## NbAuAl (I4mm)
r2SCAN results
interband imaginary permittivity ε″ at 0.5 eV: 30
interband imaginary permittivity ε″ at 0.75 eV: 36
interband imaginary permittivity ε″ at 1 eV: 31
interband imaginary permittivity ε″ at 1.25 eV: 33
interband imaginary permittivity ε″ at 1.5 eV: 30
interband imaginary permittivity ε″ at 2 eV: 23

## intermetallic HfPdAu4 (C2/m)
r2SCAN results
interband imaginary permittivity ε″ at 0.5 eV: 39
interband imaginary permittivity ε″ at 0.75 eV: 35
interband imaginary permittivity ε″ at 1 eV: 44
interband imaginary permittivity ε″ at 1.25 eV: 36
interband imaginary permittivity ε″ at 1.5 eV: 27
interband imaginary permittivity ε″ at 2 eV: 17

## intermetallic MoMnCo4 (F-43m)
r2SCAN results
interband imaginary permittivity ε″ at 0.5 eV: 116
interband imaginary permittivity ε″ at 0.75 eV: 79
interband imaginary permittivity ε″ at 1 eV: 64
interband imaginary permittivity ε″ at 1.25 eV: 35
interband imaginary permittivity ε″ at 1.5 eV: 27
interband imaginary permittivity ε″ at 2 eV: 29

## intermetallic Sc2Ga3Sn3 (Pmmm)
r2SCAN results
interband imaginary permittivity ε″ at 3 eV: 16
interband imaginary permittivity ε″ at 5 eV: 7.6

## barium copper antimonide BaCu2Sb2 (C2/m)
r2SCAN results
interband imaginary permittivity ε″ at 3 eV: 13
interband imaginary permittivity ε″ at 5 eV: 7.7

## intermetallic LaNiIr2Al4 (R-3m)
r2SCAN results
interband imaginary permittivity ε″ at 0.5 eV: 52
interband imaginary permittivity ε″ at 0.75 eV: 55
interband imaginary permittivity ε″ at 1 eV: 39
interband imaginary permittivity ε″ at 1.25 eV: 28
interband imaginary permittivity ε″ at 1.5 eV: 20
interband imaginary permittivity ε″ at 2 eV: 16

## intermetallic La2Ni5Cu5 (Pmmm)
r2SCAN results
interband imaginary permittivity ε″ at 0.5 eV: 38
interband imaginary permittivity ε″ at 0.75 eV: 51
interband imaginary permittivity ε″ at 1 eV: 43
interband imaginary permittivity ε″ at 1.25 eV: 39
interband imaginary permittivity ε″ at 1.5 eV: 33
interband imaginary permittivity ε″ at 2 eV: 20

## Bi2SbSe4 (C2/m)
r2SCAN+rVV10 results
interband imaginary permittivity ε″ at 3 eV: 20
interband imaginary permittivity ε″ at 5 eV: 7.5

## intermetallic Ni2PtCu5 (I4/mmm)
r2SCAN results
interband imaginary permittivity ε″ at 3 eV: 11
interband imaginary permittivity ε″ at 5 eV: 5.4

## NaCl-type CeSb
r2SCAN+rVV10 results
interband imaginary permittivity ε″ at 3 eV: 11
interband imaginary permittivity ε″ at 5 eV: 9.4

## La2MgP2 (P4/mbm)
r2SCAN results
interband imaginary permittivity ε″ at 0.5 eV: 12
interband imaginary permittivity ε″ at 0.75 eV: 6.5
interband imaginary permittivity ε″ at 1 eV: 4.4
interband imaginary permittivity ε″ at 1.25 eV: 6.6
interband imaginary permittivity ε″ at 1.5 eV: 13
interband imaginary permittivity ε″ at 2 eV: 18

## Li2B24C (P-4n2)
r2SCAN results
interband imaginary permittivity ε″ at 3 eV: 1.1
interband imaginary permittivity ε″ at 5 eV: 6.2

## intermetallic LaPtAl5 (P4/mmm)
r2SCAN results
interband imaginary permittivity ε″ at 0.5 eV: 27
interband imaginary permittivity ε″ at 0.75 eV: 21
interband imaginary permittivity ε″ at 1 eV: 24
interband imaginary permittivity ε″ at 1.25 eV: 24
interband imaginary permittivity ε″ at 1.5 eV: 18
interband imaginary permittivity ε″ at 2 eV: 18

## intermetallic Sr2Pd2Pt (C2/c)
r2SCAN results
interband imaginary permittivity ε″ at 0.5 eV: 40
interband imaginary permittivity ε″ at 0.75 eV: 24
interband imaginary permittivity ε″ at 1 eV: 23
interband imaginary permittivity ε″ at 1.25 eV: 20
interband imaginary permittivity ε″ at 1.5 eV: 18
interband imaginary permittivity ε″ at 2 eV: 14

## intermetallic Fe3Pd2 (P4/mmm)
r2SCAN results
interband imaginary permittivity ε″ at 3 eV: 14
interband imaginary permittivity ε″ at 5 eV: 6.0

## La4GeAsI2 (P2/m)
r2SCAN+rVV10 results
interband imaginary permittivity ε″ at 0.5 eV: 29
interband imaginary permittivity ε″ at 0.75 eV: 9.3
interband imaginary permittivity ε″ at 1 eV: 15
interband imaginary permittivity ε″ at 1.25 eV: 8.1
interband imaginary permittivity ε″ at 1.5 eV: 4.2
interband imaginary permittivity ε″ at 2 eV: 4.3

## BaCa2Si6 (Immm)
r2SCAN results
interband imaginary permittivity ε″ at 3 eV: 14
interband imaginary permittivity ε″ at 5 eV: 8.2

## tin niobium selenide SnNbSe2 (P-6m2)
r2SCAN results
interband imaginary permittivity ε″ at 3 eV: 11
interband imaginary permittivity ε″ at 5 eV: 10

## barium silver arsenide BaAg8As4 (I4/m)
r2SCAN results
interband imaginary permittivity ε″ at 3 eV: 13
interband imaginary permittivity ε″ at 5 eV: 7.9

## intermetallic LaMgPtAu (R3m)
r2SCAN results
interband imaginary permittivity ε″ at 3 eV: 16
interband imaginary permittivity ε″ at 5 eV: 5.7

## Mg4Rh5Zn (P4/mmm)
r2SCAN results
interband imaginary permittivity ε″ at 0.5 eV: 51
interband imaginary permittivity ε″ at 0.75 eV: 21
interband imaginary permittivity ε″ at 1 eV: 12
interband imaginary permittivity ε″ at 1.25 eV: 10
interband imaginary permittivity ε″ at 1.5 eV: 9.2
interband imaginary permittivity ε″ at 2 eV: 9.5

## La2Ru2Ga2C (C2/m)
r2SCAN results
interband imaginary permittivity ε″ at 0.5 eV: 39
interband imaginary permittivity ε″ at 0.75 eV: 24
interband imaginary permittivity ε″ at 1 eV: 21
interband imaginary permittivity ε″ at 1.25 eV: 18
interband imaginary permittivity ε″ at 1.5 eV: 18
interband imaginary permittivity ε″ at 2 eV: 18

## intermetallic YAgIn5 (P4/mmm)
r2SCAN results
interband imaginary permittivity ε″ at 0.5 eV: 89
interband imaginary permittivity ε″ at 0.75 eV: 61
interband imaginary permittivity ε″ at 1 eV: 40
interband imaginary permittivity ε″ at 1.25 eV: 37
interband imaginary permittivity ε″ at 1.5 eV: 30
interband imaginary permittivity ε″ at 2 eV: 22

## BaYPt10 (Pmmm)
r2SCAN results
interband imaginary permittivity ε″ at 0.5 eV: 78
interband imaginary permittivity ε″ at 0.75 eV: 50
interband imaginary permittivity ε″ at 1 eV: 47
interband imaginary permittivity ε″ at 1.25 eV: 38
interband imaginary permittivity ε″ at 1.5 eV: 30
interband imaginary permittivity ε″ at 2 eV: 23

## intermetallic Mg5Pd (Cmmm)
r2SCAN results
interband imaginary permittivity ε″ at 0.5 eV: 42
interband imaginary permittivity ε″ at 0.75 eV: 20
interband imaginary permittivity ε″ at 1 eV: 15
interband imaginary permittivity ε″ at 1.25 eV: 29
interband imaginary permittivity ε″ at 1.5 eV: 33
interband imaginary permittivity ε″ at 2 eV: 26

## strontium iridium antimonide SrIrSb2 (Cmcm)
r2SCAN+rVV10 results
interband imaginary permittivity ε″ at 3 eV: 9.5
interband imaginary permittivity ε″ at 5 eV: 7.9

## intermetallic Zr2CoNi (P-1)
r2SCAN results
interband imaginary permittivity ε″ at 3 eV: 17
interband imaginary permittivity ε″ at 5 eV: 11

## barium strontium tin arsenide Ba2SrSn2As4 (C2/m)
r2SCAN+rVV10 results
interband imaginary permittivity ε″ at 0.5 eV: 2.7
interband imaginary permittivity ε″ at 0.75 eV: 5.2
interband imaginary permittivity ε″ at 1 eV: 6.4
interband imaginary permittivity ε″ at 1.25 eV: 6.9
interband imaginary permittivity ε″ at 1.5 eV: 8.9
interband imaginary permittivity ε″ at 2 eV: 10

## intermetallic Hf3Pt12In (P4/mmm)
r2SCAN results
interband imaginary permittivity ε″ at 0.5 eV: 20
interband imaginary permittivity ε″ at 0.75 eV: 18
interband imaginary permittivity ε″ at 1 eV: 15
interband imaginary permittivity ε″ at 1.25 eV: 19
interband imaginary permittivity ε″ at 1.5 eV: 24
interband imaginary permittivity ε″ at 2 eV: 42

## intermetallic Sc2HfZn3 (P4/mmm)
r2SCAN results
interband imaginary permittivity ε″ at 3 eV: 13
interband imaginary permittivity ε″ at 5 eV: 6.3

## Pd12GaSn3 (P4/mmm)
r2SCAN results
interband imaginary permittivity ε″ at 3 eV: 12
interband imaginary permittivity ε″ at 5 eV: 5.3

## Zr3GeO (Cmcm)
r2SCAN results
interband imaginary permittivity ε″ at 3 eV: 12
interband imaginary permittivity ε″ at 5 eV: 8.3